rVV10 run on W2Nb2SSe7 (P3m1) finished: elastic constant C33 = 59.17 GPa, elastic constant C44 = 9.49 GPa, Poisson's ratio (Hill average) = 0.274
DFT-PBEsol run on KTaF6 (R-3) finished: elastic constant C33 = 16.91 GPa, elastic constant C44 = 12.38 GPa, Poisson's ratio (Hill average) = 0.336, longitudinal speed of sound in a polycrystal = 2.723 km/s, transverse speed of sound in a polycrystal = 1.354 km/s, elastic Debye temperature = 157.7 K
DFT-PBEsol run on CsTl2NbTe4 (I-42m) finished: elastic constant C33 = 22.98 GPa, elastic constant C44 = 3.50 GPa, Poisson's ratio (Hill average) = 0.341, longitudinal speed of sound in a polycrystal = 1.958 km/s, transverse speed of sound in a polycrystal = 0.962 km/s, elastic Debye temperature = 95.81 K
DFT-r2SCAN run on RhGe2 (I4/mcm) finished: elastic constant C33 = 266.4 GPa, elastic constant C44 = 33.92 GPa, Poisson's ratio (Hill average) = 0.331, longitudinal speed of sound in a polycrystal = 5.124 km/s, transverse speed of sound in a polycrystal = 2.576 km/s, elastic Debye temperature = 343.7 K
DFT-PBEsol run on InPO4 (I41/amd) finished: elastic constant C33 = 396.7 GPa, elastic constant C44 = 69.61 GPa, highest zone-centre vibration of the computed cell = 1026 cm⁻¹, Poisson's ratio (Hill average) = 0.318, longitudinal speed of sound in a polycrystal = 6.663 km/s, transverse speed of sound in a polycrystal = 3.440 km/s
DFT-PBEsol run on Co7Al2 (P-3m1) finished: elastic constant C33 = 395.9 GPa, elastic constant C44 = 70.81 GPa, largest spin moment on one atom = 1.664 μB, Poisson's ratio (Hill average) = 0.346, longitudinal speed of sound in a polycrystal = 6.188 km/s, transverse speed of sound in a polycrystal = 2.999 km/s
HSE06+D3(BJ) run on TaWSSe3 (P3m1) finished: elastic constant C33 = 91.36 GPa, elastic constant C44 = 21.79 GPa, Poisson's ratio (Hill average) = 0.226
DFT-PBEsol run on MgScZr (P4/nmm) finished: elastic constant C33 = 85.57 GPa, elastic constant C44 = 50.59 GPa, Drude plasma energy (mean over directions) = 3.352 eV, Drude plasma energy (in the basal plane) = 3.822 eV, Drude plasma energy (along c) = 2.117 eV, resistivity times mean free path, ρλ (mean over directions) = 17.82 10⁻¹⁶ Ω m²
DFT-PBEsol run on YPt3P (I4mm) finished: elastic constant C33 = 327.4 GPa, elastic constant C44 = 70.68 GPa, Drude plasma energy (mean over directions) = 3.885 eV, Drude plasma energy (in the basal plane) = 3.919 eV, Drude plasma energy (along c) = 3.815 eV, resistivity times mean free path, ρλ (mean over directions) = 17.64 10⁻¹⁶ Ω m²
DFT-PBEsol run on CuNiGe4 (R-3m) finished: elastic constant C33 = 129.8 GPa, elastic constant C44 = 21.69 GPa, Poisson's ratio (Hill average) = 0.407, longitudinal speed of sound in a polycrystal = 4.407 km/s, transverse speed of sound in a polycrystal = 1.747 km/s, elastic Debye temperature = 234.2 K
DFT-PBEsol run on InGa2AlSb4 (I-4) finished: elastic constant C33 = 74.56 GPa, elastic constant C44 = 35.32 GPa, Poisson's ratio (Hill average) = 0.266, Vickers hardness (empirical estimate) = 4.177 GPa, longitudinal speed of sound in a polycrystal = 4.046 km/s, transverse speed of sound in a polycrystal = 2.285 km/s
GAM run on TaNi2Al3 (P4/mmm) finished: elastic constant C33 = 206.9 GPa, elastic constant C44 = 142.5 GPa, Poisson's ratio (Hill average) = 0.252, longitudinal speed of sound in a polycrystal = 6.066 km/s, transverse speed of sound in a polycrystal = 3.493 km/s, elastic Debye temperature = 485.3 K